Calculated properties

RuPd (P4/mmm) was studied in PBE (remark: doubtful: the cell and its end members may not have kept one structure), where its mixing energy relative to Pd and Ru in the Fm-3m structure equals 207.5 meV/atom.
Within PW91, Ru₃Pd (Pm-3m) (remark: doubtful: it includes the strain energy of another functional's geometry) is found to have a mixing energy relative to Pd and Ru in the Fm-3m structure of 148.2 meV/atom.